{"compound": "Li4BaSrO4", "space_group": "C2/m, monoclinic", "method": "RPA@r²SCAN", "remark": "doubtful: it includes the strain energy of another functional's geometry", "Li2SrO2–Li2BaO2 mixing energy (P-3m1 endmembers as reference) [meV atom⁻¹]": 11.60}